Calculated properties

| formula | case | functional | remark | E^f (q = +1), H-passivated site as reference [eV] | E^f (q = 0), H-passivated site as reference [eV] | E^f (q = -1), H-passivated site as reference [eV] |
|---|---|---|---|---|---|---|
| SiO$_2$ layer on Si$_{0.75}$Ge$_{0.25}$(001) strained to match silicon in-plane | Si dangling bond (backed by two Si and one Ge, a model of the Pb1 centre) near the interface, 1.0 Å into the Si0.75Ge0.25 from interface 1, Fermi level at the VBM of Si0.75Ge0.25, against H2 molecules | DFT-r2SCAN | one site in one model; not checked against measurements | 1.34 | 1.00 | 1.56 |
| SiO2 on Si(001) under 1.5% biaxial tension | Si dangling bond (backed by three Si, a centre of the Pb family) near the interface, 0.9 Å from interface 1 into Si, Fermi energy at the Si VBM, chemical potential from H$_2$ molecules | DFT-r2SCAN | one site in one model; not checked against measurements | 1.42 | 1.12 | 1.66 |